{"compound": "CaMg2Sb2", "space_group": "P-3m1", "system": "lattice fixed to that of CaMg2Bi2", "method": "r2SCAN+D4", "average electron effective mass [mₑ]": 0.31}